Computed values

The recoil ejection of HfCl3 from the surface of chlorinated monoclinic-phase HfO2(-111), 2.3 nm⁻² terminal Cl plus 6.9 nm⁻² bridging Cl (HfCl3 kicked as a unit along the outward surface normal, shared ligands included, bound by 4 Hf-O and 5 Cl-Hf bonds, Hf 2.16 Å below the topmost atom, 1.31 nm² supercell, T = 0 K) was studied in r²SCAN molecular dynamics (remark: not checked against measurements), where its estimated kinetic energy of outward center-of-mass motion of escaped HfCl3 for a recoil of 18.16 eV equals 1.50 eV and its estimated kinetic energy of outward center-of-mass motion of escaped HfCl3 for a recoil of 21.74 eV equals 4.87 eV.